Simulation summary

| Compound | Symmetry | System | Method | Result |
|---|---|---|---|---|
| Cs₂NaSb₂Y | Ibam | temp. 300 K | r2SCAN+rVV10 | κ-weighted median phonon group velocity for transport along the least conductive direction 0.85 km/s; κ-weighted median phonon lifetime for transport along the least conductive direction 15 ps |
| Bi₂MgO₄ | C2/m | temp. 300 K | r2SCAN meta-GGA | κ-weighted median phonon group velocity for transport along the least conductive direction 1.6 km/s; κ-weighted median phonon lifetime for transport along the least conductive direction 9.0 ps |
| AtBa₂HO | C2/m | temp. 300 K | r2SCAN+rVV10 | κ-weighted median phonon group velocity for transport along the least conductive direction 1.0 km/s; κ-weighted median phonon lifetime for transport along the least conductive direction 11 ps |
| BrCa₂ClF₂ | P4mm | temp. 600 K | r2SCAN+rVV10 | κ-weighted median phonon group velocity for transport along the least conductive direction 1.6 km/s; κ-weighted median phonon lifetime for transport along the least conductive direction 2.1 ps |
| IrMg₂O₈Rh | Cmmm | temp. 300 K | r2SCAN meta-GGA | κ-weighted median phonon group velocity for transport along the least conductive direction 2.4 km/s; κ-weighted median phonon lifetime for transport along the least conductive direction 17 ps |
| Sr2NF | R-3m | at 300 K | r2SCAN meta-GGA | median group velocity of heat-carrying phonons along the direction of highest thermal conductivity 2.2 km/s; median lifetime of heat-carrying phonons along the direction of highest thermal conductivity 2.3 ps |
| SiS2-type beryllium chloride | - | temp. 300 K | r2SCAN+rVV10 | κ-weighted median phonon group velocity for transport along the least conductive direction 1.5 km/s; κ-weighted median phonon lifetime for transport along the least conductive direction 6.1 ps |
| BiCrSe₃ | P2₁/m | temp. 300 K | r2SCAN+rVV10 | κ-weighted median phonon group velocity for transport along the least conductive direction 1.1 km/s; κ-weighted median phonon lifetime for transport along the least conductive direction 140 ps |
| PbCrO(BO3) | Pnma | at 300 K | r2SCAN+U | κ-weighted median phonon group velocity for transport along the least conductive direction 1.5 km/s; κ-weighted median phonon lifetime for transport along the least conductive direction 35 ps |
| PS₂Se₂Y | P1̄ | temp. 600 K | r2SCAN+rVV10 | median group velocity of heat-carrying phonons along the direction of highest thermal conductivity 1.7 km/s; median lifetime of heat-carrying phonons along the direction of highest thermal conductivity 6.6 ps |
| AsBaFMg | P4/nmm | temp. 600 K | r2SCAN meta-GGA | median group velocity of heat-carrying phonons along the direction of highest thermal conductivity 1.5 km/s; median lifetime of heat-carrying phonons along the direction of highest thermal conductivity 3.9 ps |
| AgAs₂La₂MnO₂ | P4̄m2 | temp. 600 K | r2SCAN meta-GGA | κ-weighted median phonon group velocity for transport along the least conductive direction 2.1 km/s; κ-weighted median phonon lifetime for transport along the least conductive direction 16 ps |
| GeSbP | Pm | at 300 K | r2SCAN+rVV10 | median group velocity of heat-carrying phonons along the direction of highest thermal conductivity 1.8 km/s; median lifetime of heat-carrying phonons along the direction of highest thermal conductivity 48 ps |
| AgInO₈Se₂ | C2/m | temp. 300 K | r2SCAN meta-GGA | median group velocity of heat-carrying phonons along the direction of highest thermal conductivity 1.6 km/s; median lifetime of heat-carrying phonons along the direction of highest thermal conductivity 1.6 ps |
| VSbSe3 | Pnma | at 300 K | r2SCAN+rVV10 | κ-weighted median phonon group velocity for transport along the least conductive direction 1.3 km/s; κ-weighted median phonon lifetime for transport along the least conductive direction 30 ps |
| epsilon-tantalum mononitride | P6̄2m | temp. 300 K | r2SCAN meta-GGA | median group velocity of heat-carrying phonons along the direction of highest thermal conductivity 1.5 km/s; median lifetime of heat-carrying phonons along the direction of highest thermal conductivity 140 ps |
| FGaO | P4₁2₁2 | temp. 600 K | r2SCAN meta-GGA | median group velocity of heat-carrying phonons along the direction of highest thermal conductivity 3.0 km/s; median lifetime of heat-carrying phonons along the direction of highest thermal conductivity 3.2 ps |
| CaSn₂Te₃ | Immm | temp. 300 K | r2SCAN+rVV10 | median group velocity of heat-carrying phonons along the direction of highest thermal conductivity 1.4 km/s; median lifetime of heat-carrying phonons along the direction of highest thermal conductivity 2.3 ps |
| Mn₂PtS₆ | C2/m | temp. 600 K | r2SCAN+rVV10 | κ-weighted median phonon group velocity for transport along the least conductive direction 1.5 km/s; κ-weighted median phonon lifetime for transport along the least conductive direction 32 ps |
| CaFe2O4-type strontium yttrium oxide | - | temp. 600 K | r2SCAN meta-GGA | κ-weighted median phonon group velocity for transport along the least conductive direction 2.4 km/s; κ-weighted median phonon lifetime for transport along the least conductive direction 5.6 ps |
| rhombohedral molybdenum disulphide | - | temp. 600 K | r2SCAN+rVV10 | median group velocity of heat-carrying phonons along the direction of highest thermal conductivity 3.2 km/s; median lifetime of heat-carrying phonons along the direction of highest thermal conductivity 14 ps |
| AgSrTe₃Y | P2₁/m | temp. 300 K | r2SCAN+rVV10 | κ-weighted median phonon group velocity for transport along the least conductive direction 1.3 km/s; κ-weighted median phonon lifetime for transport along the least conductive direction 24 ps |
| Ba₂C₄N₄O₄ | P1̄ | temp. 300 K | r2SCAN meta-GGA | κ-weighted median phonon group velocity for transport along the least conductive direction 1.1 km/s; κ-weighted median phonon lifetime for transport along the least conductive direction 4.7 ps |
| CdCl2-type cobalt(II) chloride | R3̄m | temp. 600 K | r2SCAN+U+rVV10 | κ-weighted median phonon group velocity for transport along the least conductive direction 1.6 km/s; κ-weighted median phonon lifetime for transport along the least conductive direction 10 ps |
| CsLuO₈W₂ | P2/c | temp. 300 K | r2SCAN meta-GGA | median group velocity of heat-carrying phonons along the direction of highest thermal conductivity 1.5 km/s; median lifetime of heat-carrying phonons along the direction of highest thermal conductivity 3.7 ps |
| ε-gallium(II) selenide | - | temp. 600 K | r2SCAN+rVV10 | κ-weighted median phonon group velocity for transport along the least conductive direction 1.2 km/s; κ-weighted median phonon lifetime for transport along the least conductive direction 38 ps |
| CrMn₅O₁₂ | C2/m | temp. 600 K | r2SCAN+U+rVV10 | κ-weighted median phonon group velocity for transport along the least conductive direction 1.8 km/s; κ-weighted median phonon lifetime for transport along the least conductive direction 12 ps |
| AuO | C2/c | temp. 600 K | r2SCAN meta-GGA | median group velocity of heat-carrying phonons along the direction of highest thermal conductivity 1.5 km/s; median lifetime of heat-carrying phonons along the direction of highest thermal conductivity 9.8 ps |
| Zn₃As₂O₆ (zinc orthoarsenite) | P2₁/c | temp. 300 K | r2SCAN meta-GGA | κ-weighted median phonon group velocity for transport along the least conductive direction 1.2 km/s; κ-weighted median phonon lifetime for transport along the least conductive direction 15 ps |
| GeO₆V₂ | P1̄ | temp. 300 K | r2SCAN+U | median group velocity of heat-carrying phonons along the direction of highest thermal conductivity 3.6 km/s; median lifetime of heat-carrying phonons along the direction of highest thermal conductivity 6.1 ps |
| Ag₂GeK₂S₄ | Fddd | temp. 300 K | r2SCAN meta-GGA | median group velocity of heat-carrying phonons along the direction of highest thermal conductivity 1.3 km/s; median lifetime of heat-carrying phonons along the direction of highest thermal conductivity 2.6 ps |
| MnO₆PtSb | C2/c | temp. 300 K | r2SCAN+U | κ-weighted median phonon group velocity for transport along the least conductive direction 1.6 km/s; κ-weighted median phonon lifetime for transport along the least conductive direction 15 ps |